Computed values

crystal & functional & E − E$_{initial}$ [eV] \\
\hline
Si: silicon with 3 Si and 1 H added, in charge state +1, structure b240b1 & PBEsol & 0.35 \\